Q: What does RPBE-D3//r²SCAN+rVV10 give for benzotriazole adsorbed on amorphous Al2O3 with 7.2 OH per nm² (coverage 0.90 per nm², intact) (remark: not checked against measurements; one small patch, and a learned potential made the glass; the surface is metastable, as it has a lower form)?
A: The adsorption energy (negative if bound) is -1.32 eV.

Task: estimate the r²SCAN+rVV10 result for tetrakis(tert-butoxo)hafnium adsorbed on a full inhibitor layer of acetic acid (bound by AcOH + NH2* → C2H3O2* + NH3; 4.3 per nm²) on amorphous Si3N4 with 4.3 NH2 and 4.3 NH per nm² (1.16 nm² cell) (remark: not checked against measurements; crowded by its periodic images; one patch of a glass that a learned potential made; the slab has a lower form).
Answer: molecular adsorption energy (negative if bound) -0.97 eV

Task: estimate the DFT (LDA) result for monoclinic (P21/c) HfO2 with Ti on 37.5% of the cation sites (stress-free, one quasi-random Hf20Ti12O64 cell).
Answer: mean static permittivity (at fixed strain) 22.9, lowest principal static permittivity (at fixed strain) 17.2, middle principal static permittivity (at fixed strain) 23.8 and highest principal static permittivity (at fixed strain) 27.7

Task: estimate the ωB97M-V/SMD//B3LYP-D4 result for the intermediate in the aqueous cleavage of the Si-N bond of Si(OH)3-NH2 (a cluster model of silicon nitride) by water (no further explicit waters, etchant at 1 mol/L, associative path; at this point: adduct).
Answer: Si-N Wiberg bond order (bond to the leaving group) 0.40, intrinsic atomic orbital charge on the central Si 1.87 e and intrinsic atomic orbital charge on the leaving N -0.77 e

Q: What does ωB97M-V//ωB97X-D3(BJ) give for the gas-phase dissociative ionization e⁻ + ZnMe(CF3) → Zn(CF3)⁺ + CH3 + 2 e⁻ (remark: not checked against measurements)?
A: The thermochemical threshold energy at 0 K is 11.40 eV.

Task: estimate the optB88-vdW//rev-vdW-DF2 result for the reaction Ru(dmbd)(CO)3* → Ru(CH3C(CH)C(CH2)CH3)(CO)3* + H* on Ru(0001) precovered with 7.5 O per nm² (1.59 nm² cell, dmbd: 2,3-dimethylbutadiene) (remark: the same calculation in rev-vdW-DF2 missed its lab check on clean surfaces' barriers).
Answer: energy of the transition state relative to the gas-phase reactant -1.27 eV

Q: What does r²SCAN+rVV10//rev-vdW-DF2 give for SiBr2Cl(a) → SiBrCl(a) + Br(a) on the Si-terminated (110) face of Mo3Si (remark: not checked against measurements)?
A: The reaction energy (each species adsorbed separately) is 0.00 eV.

Task: estimate the hybrid DFT (HSE06) result for V_O near the Al2O3/GaN(0001) interface (2.7 Å into the amorphous Al2O3 from interface 1, the Ga face, (0001), of GaN against Al2O3, total charge 0, reaction: the O vacancy + H2 → 2 H on its cations) (remark: one path at one site in one model; the reactants have a lower arrangement; not checked against measurements).
Answer: forward barrier 0.21 eV and reaction energy (final less initial state) -1.48 eV

Q: What does r²SCAN + T-matrix and Boltzmann transport give for Fe in an interstitial position in cubic indium oxide (charge state +2, 4 unpaired electrons, free-carrier scattering neglected) (remark: this method missed its lab check on dopants that give free carriers; the defect's scattering is probably a little low; leaves out scattering by the defect's spin or reorientation; may not be converged in the phonon mesh; rough, as an atom is too loosely held to be harmonic)?
A: The lattice thermal conductivity at 300 K (1e17 defects/cm³) is 13.4 W/(m K), the lattice thermal conductivity at 300 K (1e18 defects/cm³) is 13.2 W/(m K), the lattice thermal conductivity at 300 K (1e19 defects/cm³) is 12.0 W/(m K) and the lattice thermal conductivity at 300 K (1e20 defects/cm³) is 7.97 W/(m K).

Q: What does r²SCAN-D4//ωB97X-D3(BJ) give for electron-impact ion-pair formation from gas-phase CH3CO yielding CO⁺ and CH3⁻ (parent molecule: acetyl radical) (remark: not checked against measurements)?
A: The thermochemical threshold energy at 0 K is 14.62 eV.

Q: What does HISS give for oxygen vacancy in amorphous InGaZnO4 (168-atom supercell, sample 8) (remark: a learned potential made the glass; not checked against measurements; corrected for the glass's own relaxation)?
A: The transition level below conduction band (+2/0, between each charge's most stable site) is 0.24 eV.

Q: What does ωB97M-V/C-PCM//B3LYP-D4 give for H2O2 + In(OH)2(PH2)(H2O) → H2O + In(OH)2(OPH2)(H2O) (in water) (undissociated solutes at 1 mol L⁻¹ in pure water, no explicit solvent molecules) (remark: checked against only a few measurements)?
A: The Gibbs energy of reaction at 25 °C is -290.0 kJ/mol.